Computed values

transition-state theory on rev-vdW-DF2//r2SCAN+rVV10 run on bare Si(001)-2×1 surface, reaction SiHCl3(g) → SiHCl2* + Cl* (dissociative adsorption; the two halves go to the two atoms of one dimer) at whichever two nearby dimer atoms give the lowest path (bare Si and bare Si), 2.36 nm² cell (remark: r2SCAN+rVV10 missed its lab check on barriers; a barrierless path may exist) finished: log rate (base 10, s⁻¹ per free site) with the gas at 1 Torr as the initial state, at 400 °C = 2.2, log rate (base 10, s⁻¹ per free site) with the gas at 1 Torr as the initial state, at 600 °C = 2.0, log rate (base 10, s⁻¹ per free site) with the gas at 1 Torr as the initial state, at 800 °C = 1.9, log rate (base 10, s⁻¹ per free site) with the gas at 1 Torr as the initial state, at 1000 °C = 1.9, log10[k(400 °C)/s⁻¹], starting from the adsorbed state = 10.6, log10[k(600 °C)/s⁻¹], starting from the adsorbed state = 10.9